Simulation summary

Formula; Case; Theory; Remark; Mayer bond index of the additional C–Si bond joining the two reactants; net Hirshfeld charge on the first reactant moiety [e]
product complex (PC) for the ligand exchange Ni(CH2CHCH2)2(g) + Si2H6(g) → NiH(CH2CHCH2)(g) + CH2CHCH2SiH2SiH3(g); spin-zero state; ωB97X-D3(BJ); -; 0.25; 0.00
the transition state of the gas-phase reaction HfCpCl3 + SiH(OSiH3)3 → HfHCl3 + Si(OSiH3)3(cyclo[CHCHCHCHCH]); "singlet path; second reactant: a molecular model of a hydride; surface modeled: silica"; ωB97X-D3(BJ); another of the model's groups binds in the highest saddle, which may lie too low; 0.18; -0.05